Calculations on RaUV2N6 in P4/mmm (temperature: 300) with Boltzmann equation in r2SCAN yield an average lattice thermal conductivity at 300 K from the Boltzmann transport equation with r2SCAN of 5.34 W/mK.
With r2SCAN meta-GGA, we obtain for Tl2MgF4 in I4/mmm a theoretical E_gap of 4.04 eV.